According to r2SCAN+rVV10, a single Co atom adsorbed on the Cu(110) surface at a biaxial tensile strain of 1.5% (remark: the adatom is metastable, as it's lower once it enters or rearranges the surface) has a shortest distance to an Cu atom at the most stable adsorption site of 2.32 angstrom, an adsorption height at the most stable site, measured from the clean surface's topmost atom of 1.10 angstrom, a Bader partial charge at the energetically preferred site of 0.16 e and an absolute Hirshfeld spin moment of the adatom at its most stable site of 2.05 Bohr magnetons.